First-principles data

According to PET-OMAD-S+D3(BJ) (machine-learned potential), Ir2Te3 in Pbcn, no. 60 has a cell volume per atom of 21.6 A^3/atom.

At the MACE-MPA-0 (machine-learned potential) level, Zr4WZn3 (1 1 0) in P4/mmm, no. 123 (slab thickness = 11.8 Å) shows a surface energy per unit area of 1.75 J m-2.

At the HSE12s level, HfSnGe2O8 in C2/m, no. 12 shows a calculated largest energy gap near the Fermi level of 4.188 eV and a calculated electronic gap between occupied and empty levels of 4.188 eV.

At the PET-OMAD-S (machine-learned potential) level, CsNaZnS2 in C2/c, no. 15 (remark: without LO-TO splitting) shows a top zone-centre optical mode of 317 1/cm.

According to DFT-r2SCAN, Hg_Tl in Pd3TlH in Pm-3m, no. 221 (1/7 substitution) has a length of lattice vector a of 4.093 Å, an average distance from the dopant site to its 12 nearest neighbors of 2.897 Å and a relative change in volume per atom of -0.267 %.

At the HSE12s level, neutral Ca_Al in CaPt2AlGe in P4/nmm, no. 129 (30 atoms/cell) shows a DOS within ~0.4 eV of EF of 0.424 states/eV per atom.

According to DFT-HSE06, SrAl2Te4 (1 0 1) in P4/nbm, no. 125 (slab thickness = 7.7 Å) has a calculated Eg^dir of 2.592 eV.

According to WC, BaCaMg4Au6 in I4/mmm, no. 139 (remark: doubtful: it includes the strain energy of another functional's geometry) has a formation enthalpy of -0.58 eV per atom.

At the DFT-PBEsol level, Co3SiGe2 in P-3m1 shows a DOS within ~0.4 eV of EF of 0.707 states/eV per atom, a near-EF spin polarization of -38.99 %, a maximum zone-centre phonon frequency ω_max of the modelled cell of 279.2 1/cm, a maximum site-projected spin moment of 0.627 Bohr magnetons and a CoSi–CoGe mixing energy (Pm-3m endmembers as reference) of 26.76 meV per atom.

According to PBEsol+DMFT, ScFe2CP in Cmcm has a largest persistent d-electron local moment in the paramagnet of 0.191 Bohr magnetons, a maximum instantaneous local moment of a d shell of 1.690 Bohr magnetons and a quasiparticle mass enhancement of 1.291.

According to DFT-HSE06, a neutral H interstitial in TiHf5C5N in P2/m (24-atom cell) has a DOS within ~0.4 eV of EF of 0.134 states/eV per atom.

At the PET-MAD-S 1.6 (machine-learned potential) level, NbMoGe4 in C2/m, no. 12 shows a cell volume per atom of 15.6 A^3/atom.

At the HISS level, the (100) surface of SrRhCoSi2 in I-4m2 (8.0 Å film) shows an electron work function of 3.86 eV.

According to DFT (LDA), Ba3Au3Ag2 in Cmcm, no. 63 (remark: doubtful: it includes the strain energy of another functional's geometry) has a formation enthalpy of -0.48 eV per atom.

At the r²SCAN+SOC level, Sn_In (4-fold site) in CaIn5O8 in F-43m, no. 216 (1/20 substitution) shows a DOS within ~0.4 eV of EF of 0.076 states/eV per atom.

According to DFT-PBEsol, Zr4AlC2Sb in P-6m2, no. 187 has a cell volume per atom of 17.2 A^3/atom.

According to DFT-PBEsol, CoNi2Cu (1 0 0) in I4/mmm, no. 139 (slab thickness = 5.2 Å) has a surface energy per unit area of 2.51 J m-2.

According to SG4, Sc4S3 in Cmmm, no. 65 has a DOS within ~0.4 eV of EF of 0.551 states/eV per atom.

At the r²SCAN+rVV10 level, Ni2PtF8 (0 0 1) in C2/m, no. 12 (slab thickness = 8.3 Å) (remark: not the ground state) shows a valence band maximum below the vacuum level of 7.34 eV.

At the DFT-HSE06 level, Sr_La in BaLaO in P4/nmm, no. 129 (1/8 substitution) shows a substitution energy of 0.02 eV.

According to DFT-PBEsol, Y2Sc3 in I4/mmm, no. 139 has a cell volume per atom of 26.4 A^3/atom.

At the DFT (LDA) level, Zn2Al3InSi2N8 in C2, no. 5 shows a calculated VBM–CBM gap of 2.97 eV.

According to PET-OMAD-S (machine-learned potential), CdAl4SbP3Se in Pm, no. 6 has a K0 of 68 GPa.

According to DFT-PBEsol, FeAuSb4 in P2_1/c, no. 14 has a cell volume per atom of 22.0 A^3/atom.

According to DFT-r2SCAN, Mg substituting for Sn (next to 1 Ge and 3 Si) in SnGeSi4 in P3m1 (1 in 6) has a substitution energy of 1.10 eV.

According to DFT-PBEsol, Fe3N2 in Pnma, no. 62 has a longitudinal acoustic velocity (polycrystalline average) of 7.157 km/s, a transverse sound velocity vt of the polycrystalline aggregate of 3.760 km/s and a Debye temperature from elastic constants of 620.3 K.

At the DFT (LDA) level, Ir2Ni (0 0 1) in Pnma, no. 62 (slab thickness = 3.9 Å) (remark: doubtful: it includes the strain energy of another functional's geometry) shows a surface energy per unit area of 3.35 J m-2.

According to optPBE-vdW, the (001) surface of Cu4MnSe4 in I-42m (22.2 Å film) (remark: doubtful: it includes the strain energy of another functional's geometry) has a surface energy per unit area of 0.61 J m-2.

At the DFT-r2SCAN level, HfNb5B4 in P4/m shows a calculated density of 8.805 g/cc, an average distance from each atom to its closest neighbor of 2.225 Å, a length of lattice vector a of 6.250 Å, a c lattice constant of 3.313 Å, a mean nearest-neighbour (NN) distance of niobium for a coordination number of 6 of 2.518 Å and a mean nearest-neighbour (NN) distance of hafnium for a coordination number of 6 of 2.660 Å.

At the RS-DDH level, NaHClBr in Cm, no. 8 shows a calculated largest energy gap near the Fermi level of 7.666 eV and a calculated electronic gap between occupied and empty levels of 7.666 eV.

According to rVV10, a sheet of UO2Br in Cmcm (2 layers) has an average distance from each atom to its closest neighbor of 2.335 Å, a thickness t measured between outermost atomic centres of 17.71 Å and an average interlayer distance d of 10.08 Å.

At the PET-OMat-S (machine-learned potential) level, ordered Hf0.5Zr0.5Ag in Cmm2, no. 35 shows a VRH shear modulus G of 47.47 GPa, a Hill Young's modulus EH of 123.8 GPa, an elastic stiffness c11 of 138.4 GPa, an elastic stiffness c12 of 89.44 GPa, an elastic stiffness c13 of 87.11 GPa and an elastic stiffness c33 of 141.5 GPa.